First-principles data

β-Si3N4(0001) with 6.0 OH and 6.0 NH per nm², carrying the product of O-H* + Ru(cymene)(chd) → O-Ru(cymene)(chd·H)*, reaction Ru(cymene)(chd·H)* + H2 → RuH(cymene)* + chd·H2, 1.50 nm² cell, gas at 10 Pa by transition-state theory on optB88-vdW//r²SCAN+rVV10 (remark: not checked against measurements; the slab has a lower form) => Arrhenius activation energy for product desorption into the gas phase at 250 °C 0.47 eV, log10(k_des/s⁻¹) of the gaseous product at 250 °C 12.0
amorphous SiO2 with 4.1 OH per nm², reaction [C4H12NSi]* + Mo(MeCp)(CO)2(NO) → [C4H12NSi]Mo(MeCp)(CO)(NO)* + CO (Mo(MeCp)(CO)2(NO) = dicarbonyl(methylcyclopentadienyl)(nitrosyl)molybdenum) at a full inhibitor layer of bis(dimethylamino)dimethylsilane (bound by SiMe2(NMe2)2 + H* → SiC4H12N* + C2H7N; 2.1 per nm²), 1.45 nm² cell by r²SCAN+rVV10 (remark: not checked against measurements; one patch of a glass that a learned potential made; the slab has a lower form) => reaction energy to the adsorbed products, relative to the separated reactants 0.64 eV, overall reaction energy, separated reactants to separated products 0.81 eV
bare Cu(110) surface, reaction Ru(EtCp)2 → Ru(EtCp)* + EtCp* (Ru(EtCp)2 = bis(ethylcyclopentadienyl)ruthenium) at a full inhibitor layer of (dimethylamino)trimethylsilane (bound by SiMe3(NMe2) → SiC5H14N* + ½ H2; 1.9 per nm²), 1.08 nm² cell by rev-vdW-DF2//r²SCAN+rVV10 (remark: not checked against measurements; a surface atom is drawn up, over an unknown barrier; from a constrained structure, not a true saddle; the inhibitors move aside, over an unknown barrier) => ETS relative to the separated reactants 3.23 eV, activation barrier relative to the adsorbed state 3.93 eV, change in transition-state energy on inhibition, inhibited minus uninhibited, most favourable site on each surface 3.02 eV
clean TiN(100) surface, reaction MoCl5 → MoCl4* + Cl* at a full inhibitor layer of methanesulfonic acid (bound by MeSO3H → CH3SO3* + ½ H2; 5.6 per nm²), less one molecule per cell,, 1.78 nm² cell, gas at 10 Pa by transition-state theory on optB88-vdW//r²SCAN+rVV10 (remark: not checked against measurements; each molecule is taken to wait as the bound ion; from a constrained structure, not a true saddle; the adsorbed precursor is ionized, so this holds only at about one per cell; the product can fall back, so it assumes a further step that takes 1 s; with estimated vibrations) => log10 of the site-normalised net rate (s⁻¹) at 250 °C, parallel reactions not considered -0.9, log10 of the site-normalised net rate (s⁻¹) at 400 °C, parallel reactions not considered -3.9, log10 of the site-normalised net rate (s⁻¹) at 550 °C, parallel reactions not considered -5.9